Simulation summary

formula; space group; system; theory; density of states within about 0.4 eV of the Fermi level [states/eV per atom]
Pt4Pd5Ge4; I4/m; -; hybrid DFT (HSE06); 0.240
In4BiTe3; #139; -; MS-PBEl; 0.359
NbNi2; I4/mmm; neutral Nb vacancy, 27-atom cell; DFT-PBEsol; 0.877
Sr3TaAl2O9; #164; substitutional Ba impurity at the Sr site (site 2 of 2), 1/9 substitution; r2SCAN+SOC; 0.359